Calculated properties

Q: What does dielectric-dependent r2SCAN hybrid on r2SCAN geometries give for interstitial Li atom at an edge-type threading dislocation (a-type) in silicon carbide (P63mc) (4H polytype, b = 1/3⟨11-20⟩, line direction [0001], slip plane (1-100), lowest-energy core found, defect spacing 10.1 Å along the line) (remark: the same calculation in r2SCAN missed its lab check in Si; the clean core has a lower form, which was corrected for; may not be converged with the cell's size; a better reconstructed core would probably bind less)?
A: The defect–dislocation interaction energy at EF = Eg/2 above the VBM, attraction counted as positive, charge -1 at the core and +1 in bulk is 2.92 eV.